Computed values

| crystal | symmetry | method | remark | result |
|---|---|---|---|---|
| Zr3Pt4As4 | I-42m, No. 121 | vdW-DF3-opt1 | doubtful: it includes the strain energy of another functional's geometry | formation energy -0.8 eV/atom |
| Ta6Nb | R-3 | HSE06 | - | volume 18 Å³/atom |